First-principles data

DFT (PBEsol) predicts that SnSi2 in I-4m2 (-0.75% biaxial strain in the (001) plane) has a strain normal to the (001) plane of 0.656 %.